Simulation summary

r²SCAN gives Ti<sub>3</sub>Nb<sub>2</sub>B<sub>6</sub> (space group Cmmm, #65) a spectral width of the hyperbolic region of 0.00 eV, a chroma of 1, a CIE L* of 75, a redness (a*) of -1, a b* value of 1 and a lowest plasma energy ħω_p over all polarisations of 3.07 eV.
r²SCAN predicts that Sc<sub>2</sub>ZrCd (space group P4/mmm, #123) has a spectral width of the hyperbolic region of 0.00 eV, a chroma of 3, a CIE L* of 77, a redness (a*) of 1, a b* value of 3 and a lowest plasma energy ħω_p over all polarisations of 2.12 eV.
r²SCAN predicts that CaLaFeVO<sub>6</sub> (space group Pc, #7) has a spectral width of the hyperbolic region of 0.00 eV, a chroma of 5, a CIE L* of 51, a redness (a*) of -3, a b* value of -5 and an α<sub>sol</sub> (flat surface) of 80 %.
r²SCAN gives TaW (space group Cmmm) a spectral width of the hyperbolic region of 0.00 eV, a chroma of 3, a CIE L* of 79, a redness (a*) of 1, a b* value of 3 and a lowest plasma energy ħω_p over all polarisations of 7.70 eV.
r²SCAN predicts that Ta<sub>4</sub>Ni<sub>2</sub>C (space group Fd-3m, #227) has a spectral width of the hyperbolic region of 0.00 eV, a chroma of 1, a CIE L* of 77, a redness (a*) of 1, a b* value of 1 and a lowest plasma energy ħω_p over all polarisations of 1.84 eV.
r²SCAN predicts that Fe2Co2Al7 (space group C2/m) has a spectral width of the hyperbolic region of 0.00 eV, a chroma of 2, a CIE L* of 75, a redness (a*) of 0.00, a b* value of 2 and a lowest plasma energy ħω_p over all polarisations of 3.28 eV.
r²SCAN gives Sc2FeSi2 (space group C2/m) a spectral width of the hyperbolic region of 0.00 eV, a chroma of 3, a CIE L* of 74, a redness (a*) of 2, a b* value of 3 and a lowest plasma energy ħω_p over all polarisations of 1.02 eV.
r²SCAN predicts that AgAuTe4 (space group P2/c) has a spectral width of the hyperbolic region of 0.00 eV, a chroma of 5.1, a CIE L* of 80, a redness (a*) of -3, a b* value of 4 and an α<sub>sol</sub> (flat surface) of 45 %.
r²SCAN gives BaMg<sub>2</sub>Sn<sub>2</sub> (space group P4/nmm, #129) a spectral width of the hyperbolic region of 0.24 eV, a chroma of 1, a CIE L* of 77, a redness (a*) of -1, a b* value of 0.0 and a lowest plasma energy ħω_p over all polarisations of 0.63 eV.
r²SCAN predicts that Tm<sub>2</sub>Ta<sub>2</sub>C<sub>3</sub> (space group C2/m, #12) has a spectral width of the hyperbolic region of 0.00 eV, a chroma of 4, a CIE L* of 71.8, a redness (a*) of 1, a b* value of 4 and a lowest plasma energy ħω_p over all polarisations of 2.30 eV.
r2SCAN+rVV10 predicts that Ti<sub>2</sub>Ni<sub>2</sub>Sn (space group P4<sub>2</sub>/mnm, #136) has a spectral width of the hyperbolic region of 0.00 eV, a chroma of 3, a CIE L* of 80.2, a redness (a*) of 1, a b* value of 3 and a lowest plasma energy ħω_p over all polarisations of 1.85 eV.
r²SCAN gives Pd<sub>13</sub>Se<sub>2</sub> (space group P-1, #2) a spectral width of the hyperbolic region of 0.00 eV, a chroma of 4, a CIE L* of 83, a redness (a*) of 0.00, a b* value of 4 and a lowest plasma energy ħω_p over all polarisations of 2.51 eV.
r²SCAN predicts that HfTiN<sub>2</sub> (space group R-3m, #166) has a spectral width of the hyperbolic region of 0.00 eV, a chroma of 26, a CIE L* of 89, a redness (a*) of -2, a b* value of 26 and a lowest plasma energy ħω_p over all polarisations of 6.43 eV.
r²SCAN gives Ti<sub>5</sub>VCo<sub>4</sub> (space group P4/mmm, #123) a spectral width of the hyperbolic region of 0.00 eV, a chroma of 4, a CIE L* of 76, a redness (a*) of 1, a b* value of -3 and a lowest plasma energy ħω_p over all polarisations of 2.28 eV.
r²SCAN predicts that ScPdZn (space group Cmcm) has a spectral width of the hyperbolic region of 0.00 eV, a chroma of 11, a CIE L* of 75, a redness (a*) of 7, a b* value of 8 and a lowest plasma energy ħω_p over all polarisations of 4.41 eV.
r²SCAN predicts that Pd<sub>32</sub>Ga<sub>3</sub>Te<sub>9</sub> (space group R3, #146) has a spectral width of the hyperbolic region of 0.00 eV, a chroma of 6, a CIE L* of 78, a redness (a*) of 1, a b* value of 6 and a lowest plasma energy ħω_p over all polarisations of 1.23 eV.
r²SCAN predicts that MnGaAl (space group P4/nmm, #129) has a spectral width of the hyperbolic region of 0.00 eV, a chroma of 2, a CIE L* of 76, a redness (a*) of 1, a b* value of -2 and a lowest plasma energy ħω_p over all polarisations of 3.02 eV.
r2SCAN+rVV10 predicts that Y<sub>2</sub>GeAs (space group R-3m, #166) has a spectral width of the hyperbolic region of 0.00 eV, a chroma of 7, a CIE L* of 64, a redness (a*) of 6, a b* value of 3 and a lowest plasma energy ħω_p over all polarisations of 2.61 eV.
r2SCAN+rVV10 predicts that Mo<sub>2</sub>C (space group P-31m, #162) has a spectral width of the hyperbolic region of 0.00 eV, a chroma of 1, a CIE L* of 79, a redness (a*) of 0.00, a b* value of 1 and a lowest plasma energy ħω_p over all polarisations of 4.66 eV.
r2SCAN+rVV10 gives Nd<sub>2</sub>InGa<sub>2</sub> (space group P4/mbm, #127) a spectral width of the hyperbolic region of 0.00 eV, a chroma of 3, a CIE L* of 78, a redness (a*) of -3, a b* value of 0.0 and a lowest plasma energy ħω_p over all polarisations of 2.74 eV.
r2SCAN+rVV10 predicts that In<sub>3</sub>Te (space group R-3m, #166) has a spectral width of the hyperbolic region of 0.00 eV, a chroma of 1, a CIE L* of 87, a redness (a*) of -1, a b* value of 0.0 and a lowest plasma energy ħω_p over all polarisations of 6.07 eV.
r²SCAN gives Ti<sub>5</sub>AlSb<sub>2</sub> (space group I4/mcm, #140) a spectral width of the hyperbolic region of 0.00 eV, a chroma of 5, a CIE L* of 73, a redness (a*) of 3, a b* value of 3 and a lowest plasma energy ħω_p over all polarisations of 1.78 eV.
r²SCAN gives Co<sub>4</sub>GaGe<sub>3</sub> (space group R3, #146) a spectral width of the hyperbolic region of 0.00 eV, a chroma of 8, a CIE L* of 77, a redness (a*) of 1, a b* value of 8 and a lowest plasma energy ħω_p over all polarisations of 2.69 eV.
r2SCAN+rVV10 predicts that 1T-NbTe<sub>2</sub> (space group P-3m1, #164) has a spectral width of the hyperbolic region of 0.00 eV, a chroma of 5, a CIE L* of 66, a redness (a*) of 5, a b* value of 2 and a lowest plasma energy ħω_p over all polarisations of 1.41 eV.
r²SCAN predicts that Sc<sub>6</sub>SbSe<sub>5</sub> (space group C2/m, #12) has a spectral width of the hyperbolic region of 0.00 eV, a chroma of 15, a CIE L* of 50, a redness (a*) of 7, a b* value of -13 and a lowest plasma energy ħω_p over all polarisations of 3.61 eV.
r²SCAN gives NiAs-type IrSn (space group P6<sub>3</sub>/mmc, #194) a spectral width of the hyperbolic region of 0.00 eV, a chroma of 5, a CIE L* of 79, a redness (a*) of 2, a b* value of 5 and a lowest plasma energy ħω_p over all polarisations of 5.25 eV.
r2SCAN+rVV10 gives Ge2SbTe4 (space group C2/m) a spectral width of the hyperbolic region of 0.00 eV, a chroma of 3, a CIE L* of 81.2, a redness (a*) of -2, a b* value of -2 and a lowest plasma energy ħω_p over all polarisations of 2.72 eV.
r²SCAN gives Th<sub>2</sub>GeSi (space group Pmc2<sub>1</sub>, #26) a spectral width of the hyperbolic region of 0.00 eV, a chroma of 7, a CIE L* of 79, a redness (a*) of -2, a b* value of 6 and a lowest plasma energy ħω_p over all polarisations of 2.24 eV.
r2SCAN+rVV10 predicts that La10C4I15 (space group P-1) has a spectral width of the hyperbolic region of 0.00 eV, a chroma of 17, a CIE L* of 57, a redness (a*) of -7, a b* value of 16 and a lowest plasma energy ħω_p over all polarisations of 0.11 eV.
r²SCAN gives Ta4SiC2 (space group Cmcm) a spectral width of the hyperbolic region of 0.00 eV, a chroma of 5, a CIE L* of 79, a redness (a*) of -2, a b* value of 5 and a lowest plasma energy ħω_p over all polarisations of 2.89 eV.
r²SCAN predicts that Ti<sub>4</sub>Zn<sub>2</sub>O (space group C2/m, #12) has a spectral width of the hyperbolic region of 0.00 eV, a chroma of 3, a CIE L* of 76.5, a redness (a*) of 1, a b* value of 3 and a lowest plasma energy ħω_p over all polarisations of 2.04 eV.
r²SCAN gives PrMgSn (space group I4/mmm, #139) a spectral width of the hyperbolic region of 0.00 eV, a chroma of 1, a CIE L* of 72, a redness (a*) of 1, a b* value of 0.0 and a lowest plasma energy ħω_p over all polarisations of 2.05 eV.